{"compound": "HfSn3Se8", "space_group": "I-42m", "system": "under biaxial strain of -1.5% in the (001) plane", "method": "PET-OMAD-S (machine-learned potential)", "atomic volume [Å³/atom]": 24.6}